Calculated properties

Fe₂SiTi in Fm3̄m, cubic by Slack's formula on r2SCAN's elastic constants => lattice thermal conductivity at 300 K from the Slack model 93.6 W m-1 K-1
O₂TeY₂ in P3̄m1, trigonal by Slack's formula on r2SCAN's elastic constants => lattice thermal conductivity at 300 K from the Slack model 18.4 W m-1 K-1